Simulation summary

formula, system, functional, remark, kinetic energy of the scattered H [eV], E_out/Ein for reflected H [%]
clean Si0.5Ge0.5(100) with the p(2×2) buckled-dimer reconstruction, "one impact of a neutral 5 eV H atom, normal incidence, impact parameter 0.80 Å to a topmost Ge and 1.81 Å to a second Ge 1.5 Å below the top, T = 0 K", r2SCAN molecular dynamics, "not checked against measurements; the error in the total energy is over a tenth of the energy lost; one trajectory, not a mean", 4.65, 92.9